DFT results

With r2SCAN meta-GGA, we obtain for a (10-1)-oriented Ba2 Bi3 Ca2 surface (No. 12) a r²SCAN adsorption energy E_ads of molecularly adsorbed N2 of -0.25 eV.